DFT results

We ran rev-vdW-DF2 on the reaction Ru(EtCp)(dmpd)* → Ru(dmpd)* + (EtCp)* on Ru(0001) precovered with 7.5 NH per nm² (1.59 nm² cell, dmpd: 2,4-dimethylpentadienyl) (remark: the layer has a lower arrangement that the search missed; DFT didn't follow the whole path) and found that its Ru-C distance in the transition state (breaking bond) is 2.97 Å, its magnitude of the transition state's imaginary frequency (rigid slab) is 46 cm-1, its net Bader charge on the adsorbate in the transition state is -0.47 e and its zero-point correction to the forward barrier is -0.20 eV.

When the reaction Ru(cyclo[CCHCHCHCHCH])(chd)* → Ru(chd)* + cyclo[CCHCHCHCHCH]* on Al/Ru-terminated RuAl(110) (chd: 1,3-cyclohexadiene) is calculated with rev-vdW-DF2, the Ru-C distance in the transition state (breaking bond) is 3.21 Å, the magnitude of the transition state's imaginary frequency (rigid slab) is 68 cm-1, the net Bader charge on the adsorbate in the transition state is -1.32 e and the zero-point correction to the forward barrier is -0.03 eV.